Simulation summary

vdW-DF3-opt2 run on ZrLaGe in No. 129, neutral Zr self-interstitial, 24-atom cell finished: average DOS within approximately ±0.4 eV of the Fermi level = 1.023 states/eV per atom